| Formula | Case | Theory | Remark | Result |
|---|---|---|---|---|
| CH3O on Ru(0001) with 1.3 hfac nm⁻² preadsorbed | 1.59 nm² cell, hfac: hexafluoroacetylacetonate | optB88-vdW//rev-vdW-DF2 | the same calculation in rev-vdW-DF2 missed its lab check on clean surfaces | reaction energy to form it from the gases CH4, H2O and H2 0.05 eV |
| SiCl3 adsorbed on Rh(100) | - | rev-vdW-DF2 | this method missed its lab check; some starts fell apart, so it may be short-lived | reaction energy to form it from the gases HCl, SiH4 and H2 -4.42 eV |
| H interstitial near the SiO2/4H-SiC(1-100) interface | located 5.6 Å inside the amorphous SiO2 layer from interface 2, coordinated by 1 O at charge +1 and by 1 O at charge -1, Fermi level set to the 4H-SiC VBM, chemical potential from the H2 molecule | r2SCAN meta-GGA | one site in one model; includes a wider rearrangement of the stack; its rebonding leaves an atom further out short of a bond; involves a charge that breaks a bond of the interface's own; the H stays a proton, with its electrons on the stack's own atoms; not converged with the cell's size; its depth differs with its charge; not checked against measurements | ΔHf (q = -1) 1.32 eV |
| SiClCH3 adsorbed on the Co/Si termination of CoSi2(110) | - | optB88-vdW//rev-vdW-DF2 | the same calculation in rev-vdW-DF2 missed its lab check | formation energy relative to CH4(g), SiH4(g), HCl(g) and H2(g) -1.41 eV |
| O vacancy near an interface of the HfO2/SiO2/Si(001) stack | 0.1 Å into the amorphous HfO2 from interface 3, the second interface of SiO2 with HfO2, at a site bonded to 2 Hf + 1 Si, Fermi level at the VBM of Si, against O2 molecules | r2SCAN meta-GGA | one site in one model; not checked against measurements | ΔHf (q = +1) 6.83 eV; ΔHf (q = 0) 5.68 eV |
| SiHOC(CF3)(CHC(CF3)(O))(ads) on Ir(100) | - | optB88-vdW//rev-vdW-DF2 | the same calculation in rev-vdW-DF2 missed its lab check | formation energy relative to H2O(g), CH4(g), SiH4(g), HF(g) and H2(g) 5.33 eV |